We ran HSE06@PBE on trigonal Ba$_{3}$SrTa$_{2}$O$_{9}$ (space group No. 164) and found that its theoretical minimum direct energy gap is 5.324 eV.

When trigonal SnGeS$_{2}$Se$_{2}$ (space group No. 164) is calculated with PBE (remark: doubtful: the gap is so narrow that the bands may be crossed or inverted), the theoretical electronic band gap is 0.09 eV.

When cubic Si$_{5}$C$_{3}$ (space group No. 215) is calculated with BLYP, the average volume per atom is 13.4 Å³/atom.

When orthorhombic Mg$_{3}$CdF$_{8}$ (space group No. 65) (+4.5% strain applied along the [100] axis) is calculated with vdW-DF (remark: doubtful), the m$_{h}$* (harmonic average over directions) is 1.711 m0.